We ran HSE06-D3(BJ)//r2SCAN+rVV10 on the reaction N-H* + In(NMe2)3 → N-In(NMe2)2* + HNMe2 (first ligand exchange) on β-Si3N4(0001) with 6.0 NH2 and 6.0 NH per nm² (1.50 nm² cell) and found that its position of the reacted slab's lowest empty electronic state relative to E_vac after release of any product gas is -1.02 eV. When dissociative electron attachment to gas-phase PH2(NiPr2) yielding PH(NiPr2)⁻ + H is calculated with B2GP-PLYP-D3(BJ)//ωB97X-D3(BJ) (remark: not checked against measurements), the thermodynamic energy threshold E_thr at 0 K is 2.39 eV. We ran HSE06 on r2SCAN+rVV10 geometries on HfS2 (P-3m1) with P on 5.56% of the S sites (1.7×10²¹ cm⁻³) (bulk layered crystal, periodic array of neutral dopants, at the undoped r2SCAN+rVV10 lattice, no spin-orbit coupling) (remark: not checked against measurements; the valence band edge is ill-defined) and found that its shift due to doping of the lowest-energy minority-spin level arising from the splitting of the valence band maximum (VBM) is -0.281 eV, its spectral weight of the lowest-energy component of the split valence band maximum in the minority-spin channel is 24 %, its doping-induced energy shift of the second-lowest VBM sublevel, minority spin is -0.114 eV, its share of the valence-band-edge spectral weight in its second-lowest split component (minority spin) is 35 %, its doping-induced shift of the third-lowest level in the VB-edge splitting, minority-spin channel is 1.048 eV and its spectral weight of the third-lowest split valence-band-edge level in the minority-spin channel is 36 %. We ran PBEsol on C substituting for N at the Σ5 (210)[001] symmetric tilt grain boundary in rock-salt TiN (one solute atom per 0.80 nm²) (remark: not checked against measurements) and found that its E_seg at the most stable segregation site, relative to a substitutional site in bulk TiN (negative if bound) is -0.04 eV.